1. gas-phase reaction CH3CH2OH + SiCl(OSiH3)3 → HCl + Si(OSiH3)3(OCH2CH3), second reactant: a molecular model of a chloride; surface modeled: silica: ωB97X-D3(BJ) reaction entropy at 298 K and 1 bar -34.3 J/(mol K)
2. aqueous cleavage of the Si-O bond of Si-OH at a bridgehead of the cage Si(OSiH2O)3SiH (a cluster model of SiO2) by H3PO4, 3 additional explicit H₂O, etchant at 1 mol L⁻¹, associative reaction path: LC-ωPBE-D3(BJ)/SMD//B3LYP-D4 (remark: this method missed its lab check; the change with temperature is unreliable) log10 of the Eyring rate per bond in s⁻¹ (80 °C, 1 mol/L of etchant) 1.8, log10 of the Eyring rate per bond in s⁻¹ (160 °C, 1 mol/L of etchant) 1.7
3. a-InGaZnO (In:Ga:Zn = 1:3:2), Ga atom (bonded to 4 O; 3.53 Å from the defect) at an O vacancy (charge 0; the missing O was bonded to 2 Ga and 1 Zn; nearest metals Ga at 1.5 Å, Ga at 1.6 Å, Zn at 1.9 Å, Ga at 3.5 Å and Zn at 3.5 Å): LAK on r2SCAN geometries (remark: such values missed their lab check; a learned potential made the glass) quadrupole coupling C_Q of ⁷¹Ga 17.3 MHz
4. diamond (C), Pd substitutional, charge -1, spin 3/2, about Td symmetry, nucleus: C with 3 C at 1.49 Å and 1 Pd at 1.87 Å, 1.87 Å from the atom with the most spin, mean of 4 alike: r2SCAN on HSE06 geometries (remark: in a test radical the isotropic part was over 25% off the all-electron value) isotropic ¹³C hyperfine coupling a 18.9 MHz, axial ¹³C hyperfine coupling b (A∥ = a + 2b) 13.8 MHz
5. cubic GaP, defect pair of Mg incorporated on the Ga sublattice and Mg incorporated on the Ga sublattice, charge -1, spin 1/2, about C2v symmetry, nucleus: P with 2 Ga at 2.30 to 2.31 Å and 2 Mg at 2.49 to 2.50 Å, with the most spin: DD-PBE0 on HSE06 geometries (remark: probably depends on the cell's size; the isotropic part lacks core polarization) isotropic ³¹P hyperfine coupling a 33.3 MHz, axial ³¹P hyperfine coupling b (A∥ = a + 2b) 98.2 MHz
6. clean α-Al₂O₃(0001) surface, N atom (bonded to 2 C and Ta, and to Al of the surface; one of 2 alike) of intact adsorbed Ta(NtBu)(NEt2)3, adsorption density 0.73 nm⁻²: PBEsol ΔSCF on r2SCAN+rVV10 geometries (remark: not checked against measurements; partly dissociated, with a bond stretched by over 18%) core-level N 1s binding-energy shift (relative to N bonded to 2 C and Ta in gaseous Ta(NtBu)(NEt2)3) 0.28 eV
7. wurtzite GaN (space group P63mc), interstitial Ni, neutral, 1e20 defects/cm³, averaged over directions: PBEsol (partly with r2SCAN force constants) + T-matrix and Boltzmann transport (remark: the same calculation in r2SCAN missed its lab check; rough, as an atom is too loosely held to be harmonic) reduction of the lattice thermal conductivity at 300 K 68 %, added thermal resistivity at 300 K 9.3 m K/kW
8. 3C-SiC (space group F4̄3m), Fe incorporated on the C sublattice, q = +3, spin moment 3 μB, Fe relaxed off-site into an interstitial-vacancy-like configuration, without phonon-carrier scattering: r2SCAN + T-matrix and Boltzmann transport (remark: this method missed its lab check on dopants that give free carriers; the defect's scattering is probably a little low; leaves out scattering by the defect's spin or reorientation; may not be converged in the phonon mesh) lattice thermal conductivity at 300 K (1e17 defects/cm³) 502 W/(m K), lattice thermal conductivity at 300 K (1e18 defects/cm³) 478 W/(m K), lattice thermal conductivity at 300 K (1e19 defects/cm³) 359 W/(m K), lattice thermal conductivity at 300 K (1e20 defects/cm³) 181 W/(m K)
9. β-ZrF4(100), reaction Zr* + 4 F* + N2H4(g) → Zr vacancy + ZrF4(N2H4)(g) at a top Zr atom (originally bonded to 6 F), 1.54 nm² cell: rev-vdW-DF2//r2SCAN+rVV10 (remark: not checked against measurements) overall reaction energy per atom removed 1.59 eV
10. diamond cubic Si (space group Fd3̄m), defect pair of a Bi substitutional and an Au substitutional, charge -1, spin 1/2, about C1 symmetry, nucleus: Si with 3 Si at 2.32 to 2.36 Å and 1 Au at 2.37 Å, 3.91 Å from the atom with the most spin: HSE06 (remark: the isotropic part lacks core polarization) principal ²⁹Si hyperfine value (smallest in size) -62.3 MHz, principal ²⁹Si hyperfine value (middle in size) -64.0 MHz, principal ²⁹Si hyperfine value (largest in size) -126 MHz
11. Si3Ge (P-4m2) with Sb on 1.56% of the Ge sites (1.9×10²⁰ cm⁻³), ordered alloy, periodic array of neutral dopants, at the undoped r2SCAN lattice, site symmetry -42m: r²SCAN (remark: not checked against measurements) mean nearest-neighbor distance of Sb 2.568 Å, displacement of Sb from the lattice site 0.00 Å, mean nearest-neighbor distance of the replaced atom in the undoped host 2.396 Å
12. Ta_S in free-standing monolayer 2H-WS₂: r2SCAN+rVV10 (remark: such values missed their lab check) transition level above valence band (+1/0) 0.95 eV, transition level below conduction band (+1/0) 1.02 eV, transition level relative to the vacuum level (+1/0) -5.00 eV, transition level above valence band (0/-1) 2.26 eV, transition level below conduction band (0/-1) -0.29 eV, transition level relative to the vacuum level (0/-1) -3.69 eV